Computed values

With r2SCAN, we obtain for the (11-20) surface of RhCo3Pt in R3m (7.8 Å film) a γ_surf of 2.2 J/m2. Calculations on the ordered Mg0.4Zn0.6Se0.8Te0.2 (11-20) surface in R3m (6.2 Å thick) with SOGGA yield a γ_surf of 0.4 J/m2. Calculations on the Ni6Se2Sn (100) surface in I4mm (3.6 Å thick) with r2SCAN yield a γ_surf of 1.3 J/m2. Calculations on the HfSbTi2 (001) surface in Cmcm (7.8 Å thick) with r2SCAN yield a γ_surf of 1.9 J/m2. With HSE06, we obtain for the Nb3Si2 (100) surface in P4/mbm (6.7 Å thick) (remark: doubtful: it includes the strain energy of another functional's geometry) a γ_surf of 2.8 J/m2. Calculations on the Co3Pt4W2 (110) surface in C2/m (10.3 Å thick) with PBEsol yield a γ_surf of 3.1 J/m2. Calculations on the AlZn3 (11-20) surface in R-3m (5.6 Å thick) with LDA (remark: doubtful: it includes the strain energy of another functional's geometry) yield a γ_surf of 1.4 J/m2. With r2SCAN, we obtain for the GaTi2 (001) surface in Cmcm (6.8 Å thick) a γ_surf of 2.0 J/m2. With TM, we obtain for the BiClO2Sr (010) surface in P21/m (8.4 Å thick) (remark: doubtful: it includes the strain energy of another functional's geometry) a γ_surf of 0.6 J/m2. Calculations on the CoS3V (100) surface in P21/m (11.6 Å thick) with GAM (remark: doubtful: it includes the strain energy of another functional's geometry) yield a γ_surf of 0.4 J/m2. With HSE12s+SOC, we obtain for the (110) surface of TaWGe2Si2 in P4/mmm (9.3 Å film) (remark: doubtful: it includes the strain energy of another functional's geometry) a γ_surf of 2.2 J/m2. With r2SCAN, we obtain for the CrO4Pd (110) surface in I41md (8.9 Å thick) a γ_surf of 0.9 J/m2. With SOGGA, we obtain for the (001) surface of WAl in P4/nmm (11.6 Å film) a γ_surf of 1.6 J/m2. Calculations on the (001) surface of Rh2WO6 in P42/mnm (13.5 Å film) with PBEsol yield a γ_surf of 1.6 J/m2. Calculations on the B3Hf2 (100) surface in Cmcm (6.9 Å thick) with PBEsol yield a γ_surf of 3.7 J/m2. Calculations on the BeCd2SeTe2 (100) surface in I-4m2 (10.6 Å thick) with PBEsol yield a γ_surf of 0.3 J/m2.